With DFT-PBEsol, we obtain for Ca6PdSb2Au3 (Immm) a longitudinal sound velocity vl (polycrystalline) of 3.504 km s⁻¹, a polycrystalline transverse sound velocity of 1.946 km s⁻¹ and a Debye temperature (elastic) of 223.2 K.
With DFT-HSE06, we obtain for intermetallic AlRuPdIn (F-43m) a formation enthalpy of -0.60 eV atom⁻¹.